First-principles data

HSE06 run on Cu1 Pd3 Se6 (R3), carbon atom occupying a selenium lattice site (site 1 of 2), 1 in 24 finished: ΔE_sub = 4.42 eV